Calculated properties

Within r2SCAN+U, MoAsO4 [Pna21] (gap: HSE06, wavelength: 589, thickness: 500) is found to have a calculated Kane energy of the transition across the least direct gap of 0.07 eV. Within DFT (r2SCAN), TaV3Cr2B4 [I4/m] is found to have a largest atomic moment of 0.68 μB, a magnetisation of 0.04 T and a size of the spin polarisation at Fermi level of 36 %. NiIrO3 [P-1, No. 2] was studied in r2SCAN+U, where its energy of formation equals -0.99 eV/atom. YScO3 [R3c, No. 161] was studied in r2SCANh, where its calculated band gap equals 6.06 eV. Measurements on YScO3 (amorphous) find a band gap of 6.0 eV (film).